{"compound": "nickel monoaluminide (NiAl)", "space_group": "No. 221", "system": "Li in solid solution, rich limits from the elemental reference phases or the onset of spontaneous vacancy formation, neglecting secondary compound phases", "method": "r²SCAN", "remark": "this method missed its lab check; this route is in doubt", "Ni-rich equilibrium activation enthalpy of diffusion via V_Ni, with its most stable site as the zero of energy [eV]": 5.04, "equilibrium activation energy for diffusion by the Al vacancy mechanism, relative to its most stable site (Ni-rich limit) [eV]": 3.12, "equilibrium activation energy for diffusion by the Ni vacancy mechanism, relative to its most stable site (Al-rich limit) [eV]": 2.81, "Al-rich equilibrium activation enthalpy of diffusion via V_Al, with its most stable site as the zero of energy [eV]": 5.12}